Within HISS, Ga2GeNi9 in No. 164 (remark: doubtful) is found to have a mixing energy relative to Ni3Ge and Ni3Ga in the Pm-3m structure of -39.69 meV per atom.